Simulation summary

Calculations on a monoclinic MoLa2N4(011) slab [P21/c, monoclinic] (N termination above N and LaN, from the bulk band edges) with HSE06 yield an electron affinity χ of 1.64 eV.

With HSE06, we obtain for the (211) surface of Ag3Sn2Ge3P6 [I-43m] (ending in Ge2P2 over 2 Ag, from the bulk band edges) an electron affinity χ of 4.40 eV.

Calculations on an orthorhombic Fe2LaCaO6(100) slab [Pmn21, orthorhombic] (2 O termination above 2 Fe, from the bulk band edges) with r2SCAN yield an electron affinity χ of 5.08 eV.

With HSE06, we obtain for the (001) surface of BaMoO4 [C2/m] (ending in BaO2 (out of BaO3) over 2 O, from the bulk band edges) an electron affinity χ of 1.98 eV.

Calculations on a tetragonal Bi2Ba3O6(100) slab [I4/mmm, tetragonal] (Bi2Ba3O6 termination above Bi2Ba3O6, from the bulk band edges) with r2SCAN yield an electron affinity χ of 1.24 eV.

With r2SCAN+rVV10, we obtain for an orthorhombic CdTlBr3(101) slab [Pnma, orthorhombic] (Tl termination above Br, Tl, Br, Br and Cd, from the bulk band edges) an electron affinity χ of 2.00 eV.

With HSE06, we obtain for the (001) surface of Co2P2O7 [P-1] (ending in 2 O over Co, from the bulk band edges) an electron affinity χ of 3.08 eV.

With r2SCAN, we obtain for the (110) surface of GaPO4 [C2221] (ending in GaO over O, from the bulk band edges) an electron affinity χ of 3.79 eV.

Calculations on a CaGeO3 wollastonite(010) slab (Ge termination above CaO, from the bulk band edges) with HSE06 yield an electron affinity χ of 1.51 eV.

Calculations on a hexagonal AlNa3K6Sb4(0001) slab [P63/mmc, hexagonal] (half a plane of K termination above Sb, from the bulk band edges) with HSE06 yield an electron affinity χ of 1.41 eV.

With HSE06, we obtain for a rhombohedral Sc4Ba3O9(01-12) slab [R-3, rhombohedral] (BaO termination above O, from the bulk band edges) an electron affinity χ of -0.17 eV.

Calculations on an orthorhombic ordered Sr0.5Ca0.5TiO3(100) slab [Pmc21, orthorhombic] (SrO termination above O, from the bulk band edges) with HSE06 yield an electron affinity χ of 0.50 eV.

Calculations on the (110) surface of NiSb2F8 [C2/c] (ending in 2 F over Sb, from the bulk band edges) with r2SCAN+U yield an electron affinity χ of 3.94 eV.

With HSE06, we obtain for a monoclinic CuLaTeS(010) slab [P21/c, monoclinic] (S termination above Cu, from the bulk band edges) an electron affinity χ of 4.46 eV.

Calculations on a triclinic C10H8CoN8O2(100) slab [P-1, triclinic] (N termination above N and 2 C, from the bulk band edges) with r2SCAN+rVV10 yield an electron affinity χ of 4.84 eV.

Calculations on a monoclinic FeSnP2O8(001) slab [P21/m, monoclinic] (O termination above P, from the bulk band edges) with HSE06 yield an electron affinity χ of 6.52 eV.